Calculated properties

Experiment gives MoN (phase not stated) a work function of 5.33 eV (capacitor top electrode material). According to DFT (PBEsol), a (11-20) slab of WC-type molybdenum mononitride (film 5.7 angstroms in thickness) has a vacuum work function of 4.4 eV. According to DFT (PBEsol), Ti2CaSrO6 (space group Fm-3m, No. 225) has a bulk modulus K of 188 GPa. At the DFT (PBEsol) level, a (11-20) slab of AlBi2TiO6 (space group R-3, No. 148) (film 8.3 angstroms in thickness) shows an E_surf of 0.8 J/m². According to DFT (PBE), an ultrathin sheet of MoReW2O8 (remark: doubtful) has a N(E) within ~0.4 eV of E_F of 0.275 states/eV per atom. At the r2SCAN+rVV10 level, a (11-20) slab of 2H-copper indium oxide (film 8.4 angstroms in thickness) shows a VBM depth below vacuum of 4.5 eV. According to DFT (PBE), the (110) surface of rock-salt SrS (space group Fm-3m) (8.6 Å film) has an E_surf of 0.8 J/m². At the LAK level, ReAuO4 (space group I41/a, No. 88) (remark: doubtful: it includes the strain energy of another functional's geometry) shows an E_form of -1.2 eV per atom. At the r2SCAN meta-GGA level, a neutral Co-on-Ta antisite in TaCoSb (space group F-43m) (24-atom cell, from the pure elements) (remark: doubtful: it includes the strain energy of another functional's geometry) shows a formation energy of -1.0 eV. At the r2SCAN meta-GGA level, a (001) slab of Ti2FeS4 (space group C2/m, No. 12) (film 10.0 angstroms in thickness) (remark: doubtful) shows a N(E) within ~0.2 eV of E_F of 0.447 states/eV per atom. At the DFT (PBEsol) level, a neutral Mo monovacancy (next to 3 S and 3 Se) in a sheet of Mo3S4Se2 (cell size N_atoms = 27) shows an electron affinity χ of 5.3 eV. At the DFT (PBEsol) level, CdZnFe2Na4As4 (space group I-42m, No. 121) (remark: not the ground state) shows a N(E) within ~0.4 eV of E_F of 0.638 states/eV per atom, a spin polarization near E_F of -63.17 %, a largest on-site spin moment of 2.754 μB and a mixing enthalpy with respect to P-4m2 Na2FeZnAs2 and P-4m2 Na2FeCdAs2 of -0.679 meV atom⁻¹. According to TPSS, the (110) surface of K2Zn6O7 (space group P42/mnm) (7.7 Å film) has a VBM depth below vacuum of 3.3 eV.